Computed values

[LDA] anatase TiO2 supercell of 16 formula units with 1 Be and 2 Ta substituting for Ti, minimum-energy configuration among those examined, symmetry P1, at zero applied stress, ideal anatase axes ordered a ≤ b (remark: not checked against measurements; includes local shifts around the defects): polar displacement parallel to a averaged over titanium sites = 0.002 Å, average polar displacement of Ti along b = 0.012 Å, average Ti polar off-centering along c = 0.009 Å
[PBEsol] perovskite SrTiO3 with 1 W substituting for Ti and 1 Sr vacancy per 8 formula units, lowest arrangement found, stress-free, space group R3, pseudocubic axes a ≤ b ≤ c (remark: not checked against measurements; omits the quantum motion that keeps real SrTiO3 non-polar; includes local shifts around the defects): polar displacement parallel to a averaged over titanium sites = 0.064 Å, average polar displacement of Ti along b = 0.064 Å, average Ti polar off-centering along c = 0.064 Å
[PBEsol] SrTiO3 perovskite, (110)-oriented film under 0% biaxial strain, space group R3c, pseudocubic setting with a ≤ b (remark: not checked against measurements; functionals disagree on how polar it is; its symmetry isn't settled; omits the quantum motion that keeps real SrTiO3 non-polar): polar displacement parallel to a averaged over titanium sites = 0.051 Å, average polar displacement of Ti along b = 0.051 Å, average Ti polar off-centering along c = 0.049 Å
[r2SCAN+rVV10] rutile TiO2 supercell (8 formula units) with 1 Zn and 1 W substituting for Ti atoms, lowest-energy configuration in the search, zero-stress geometry, symmetry Cm, a ≤ b along the parent rutile axes (remark: not checked against measurements; functionals give different space groups; undoped rutile TiO2 comes out much too soft; includes local shifts around the defects): polar displacement parallel to a averaged over titanium sites = 0.001 Å, average polar displacement of Ti along b = 0.001 Å, average Ti polar off-centering along c = 0.056 Å